Calculated properties

When (H3O)CoCl3 (R3c) is calculated with DFT (r2SCAN), the magnetic moment per atom is 0.00 μ_B/atom. When lithium beryllium hydride (Li2BeH4) (Fd-3m) is calculated with DFT (r2SCAN), the formation enthalpy is -0.28 eV per atom. We ran DFT (r2SCAN) on lithium rhodium palladium arsenide (LiRhPdAs) (P4/nmm) and found that its volume per atom is 13.6 Å³/atom. When Sc2Cl3 (P6322) is calculated with DFT (r2SCAN), the ρ_calc is 3.23 g cm⁻³, the formation energy with respect to competing phases is 139 meV per atom, the E_coh is 4.28 eV per atom and the electronic density of states at the Fermi level N(E_F) is 0.18 per eV per atom. When ordered Hg0.5Cd0.5S (P-4m2) is calculated with HSE06 with spin-orbit coupling, the HSE06 direct–fundamental gap difference including SOC is 0.00 eV and the HSE06 energy gap without minus with spin-orbit interaction is 0.01 eV. When lithium lanthanum cobalt oxide (LiLa4CoO8) (Cmmm) is calculated with DFT-PBE, the ρ_calc is 6.82 g cm⁻³, the formation energy with respect to competing phases is 32 meV per atom and the E_coh is 6.30 eV per atom. We ran DFT (r2SCAN) on the Cr-Ga compound Cr3Ga (Pm-3n) and found that its largest local moment is 2.96 Bohr magnetons, its μ_0M_s is 0.00 T, its Fermi-level spin polarization magnitude is 0.0 % and its min(E_non-FM) − E_FM is -204 meV per magnetic atom. We ran hybrid DFT (HSE06) on SrGaGeH (P3m1) and found that its magnetic moment per atom is 0.00 μ_B/atom. When layered perovskite K2MnF4 is calculated with DFT (r2SCAN), the formation enthalpy is -2.98 eV per atom. We ran PBEsol+DMFT at 600 K, paramagnetic on Fe5Ti3O14 (Cm) (double counting: following, kelvin: 600) and found that its computed energy gap of the paramagnetic state from dynamical mean-field theory is 0.5 eV, its maximum single-axis long-lived local moment of the paramagnetic phase from DMFT is 4.7 Bohr magnetons and its maximum DMFT instantaneous local moment √⟨m_z²⟩ is 4.71 Bohr magnetons. We ran r2SCAN+rVV10 on cesium cobalt chloride (CsCoCl4) (P-1) and found that its formation energy with respect to competing phases is 24 meV per atom. When manganese aluminum carbide (Mn3AlC) (Pm-3m) is calculated with DFT (LDA), the stabilisation energy of the lowest-energy order found (collinear or non-collinear) with respect to the candidate's own magnetic order is 23.2 meV per magnetic atom, the net magnetization per magnetic atom after relaxation of the spin directions is 1.68 Bohr magnetons, the magnetisation μ₀M with spins free to rotate is 0.95 T and the stabilization energy of the lowest collinear or noncollinear state relative to the ferromagnet is 0.0 meV per magnetic atom. When VSbO3 (Pnma) is calculated with r2SCAN+U, the largest local moment is 1.59 Bohr magnetons, the μ_0M_s is 0.40 T and the min(E_non-FM) − E_FM is 1 meV per magnetic atom. When CsK2Au3Bi2 (R-3m) is calculated with DFT-PBE, the magnetic moment per atom is 0.00 μ_B/atom. When Zr3Pt2 (P42/mnm) is calculated with DFT (r2SCAN), the ρ_calc is 11.15 g cm⁻³, the formation energy with respect to competing phases is 44 meV per atom, the E_coh is 6.62 eV per atom and the electronic density of states at the Fermi level N(E_F) is 1.11 per eV per atom. We ran DFT (r2SCAN) on cesium calcium hydride (Cs2CaH4) (I4/mmm) and found that its formation enthalpy is -0.45 eV per atom.